Computed values

[optB88-vdW//rev-vdW-DF2] the reaction Ru(Cp)* + H* → Ru* + CpH* on Ru(10-15) (remark: this method puts whole depositions too far uphill): energy change of the surface reaction, each species adsorbed on its own = 0.72 eV
[r²SCAN+rVV10] layered hexagonal (held flat) ZnO with Ca on 50% of the cation sites, stress-free, one quasi-random Zn24Ca24O48 cell: Q_Bader(Zn), mean = 1.26 e, Q_Bader(Ca), mean = 1.52 e, Q_Bader(O), mean = -1.39 e
[ωB97X-D3(BJ)] gaseous IrS3⁺, singlet, rearranged, cation of: iridium trisulfide (remark: lacks the spin-orbit correction): net Hirshfeld charge on the Ir atom = 0.31 e, lowest S Hirshfeld atomic charge = 0.20 e, most positive sulfur Hirshfeld atomic charge = 0.27 e
[DFT-PBEsol] β-Si3N4(0001) with 6.0 NH2 and 6.0 NH per nm², band of the antisymmetric N-H stretch of weakly hydrogen-bonded NH2 bonded to Si (one mode per cell) at the reacting site after the step N-H* + SiH3(NiPr2) → N-SiH3* + HNiPr2, 1.5 nm² cell (remark: such values missed their lab check in r2SCAN+rVV10; the product may have lower forms): ω_harm = 3508 cm-1
[rev-vdW-DF2] dissociation of adsorbed CH3C(C)CH3 into adsorbed CH3C(C)CH2 and H on W(110) (remark: this method missed its lab check): activation energy (E_a) relative to the adsorbed reactant state = 0.48 eV
[HSE06+D3(BJ)//r²SCAN+rVV10] Ru/α-Al2O3(0001) (single adatom, clean surface) (remark: the same calculation in r2SCAN+rVV10 missed its lab check on metal adatoms; functionals disagree on its spin): adsorption energy relative to the free atom (negative = bound) = -1.633 eV
[scalar-relativistic Hartree-Fock] O–S pair (neutral atoms, isolated), lowest-lying state found, measured from the free-atom dissociation limit (remark: not checked against measurements): two-body interaction energy at 0.8 Å separation = 68.38 eV, two-body interaction energy at 0.9 Å separation = 34.97 eV, two-body interaction energy at 1 Å separation = 16.31 eV, two-body interaction energy at 1.1 Å separation = 6.163 eV, two-body interaction energy at 1.2 Å separation = 0.900 eV, two-body interaction energy at 1.3 Å separation = -1.558 eV
[scalar-relativistic Hartree-Fock] P–Pd pair (neutral atoms, isolated), lowest-lying state found, measured from the free-atom dissociation limit (remark: not checked against measurements): two-body interaction energy at 2 Å separation = -0.034 eV
[r²SCAN+rVV10] organosilicate glass (SiCOH) with two methyl groups to three Si (modelled as Si27C18O45H54), one HCl molecule, at one cell's bottleneck, centred 1.39 Å from the nearest atom of the undisturbed glass, closest contact H to O 1.99 Å, at the transition state (remark: the glass is a bond-switching model): rigid-host harmonic ω_max of the guest = 2660 cm-1, 2nd highest harmonic vibrational wavenumber of the guest in the rigid glass = 520 cm-1, 3rd largest harmonic wavenumber of the guest species with the host immobilized = 460 cm-1, 4th highest harmonic frequency of the guest (host atoms fixed) = 150 cm-1, 5th highest harmonic frequency of the guest (host atoms fixed) = 120 cm-1
[r²SCAN-D4//ωB97X-D3(BJ)] dissociative electron attachment to gas-phase TaH2F yielding TaH2⁻ + F (remark: not checked against measurements; a ground state's spin is unsure): thermochemical threshold at 0 K = 6.11 eV
[HSE06 ΔSCF on r²SCAN+rVV10 geometries] Si(111), with one CH3 on each top Si atom, surface Si atom (bonded to 4 Si; 2.7 Å below the surface's top heavy atom; one of 9 alike): binding energy E_b of the silicon 2p3/2 level with respect to the vacuum level on a scale anchored to one measured peak = 103.05 eV, Si 2p3/2 chemical shift referenced to the substrate's own Si 2p3/2 line = -0.10 eV
[DFT-HSE06] InGaZnO4 (P2/m), Al on Zn's site next to interstitial O, with its cations ordered, in its lowest form at each charge (remark: not checked against measurements): relaxation volume in charge state -1 with the Fermi level at the valence band maximum = 5.3 Å^3, relaxation volume for q = -1, E_F at the CBM = 1.6 Å^3, change in formation energy per unit tensile biaxial strain in the (001) plane for charge state -1 with the Fermi level at the valence band maximum = -247 meV/%, first derivative of the defect formation energy with respect to tensile strain, [100] uniaxial stress, q = -1, Fermi level pinned at the top of the valence band = -70 meV/%